[MACE-MPA-0 (machine-learned potential)] monoclinic TaWC2 (#12), +3% shear strain between [001] and [010]: energy relative to the unstrained cell = 3.805 meV/atom, shear stress = 3.763 GPa